## Cu on the Al site at the coincidence interface between NiAl(110) and Ta-terminated TaN(0001) in the WC structure, one solute atom per 1.51 nm², with TaN strained 1.5% and -0.6% to fit a 13:20 surface-cell match at 16.1° rotation
r2SCAN results
remark: not checked against measurements; an idealized interface, with no sites tried inside the TaN; the host has moments that may be an artifact; the conductor would break within itself first
solute energy on the TaN fracture surface minus that on a substitutional site in bulk NiAl: 1.32 eV

## W substituting for Ni at the Σ3 (111)[1-10] symmetric tilt grain boundary in NiAl with the CsCl structure, solute coverage of one atom per 0.57 nm²
r2SCAN results
remark: not checked against measurements; the fracture surfaces are metastable
E_seg^FS (substitutional in bulk NiAl → lowest-energy site on either fracture surface, negative = bound): -0.62 eV